Simulation summary

ε-InSe
functional: PBE+D3(BJ)
lowest optical phonon at the zone centre (negative if imaginary): 14.90 cm⁻¹

Sr2NCl (space group R-3m, #166), (0001) biaxial strain, ε = -3%
functional: PET-MAD-S 1.6 (machine-learned potential)
lowest optical phonon at the zone centre (negative if imaginary): 111.8 cm⁻¹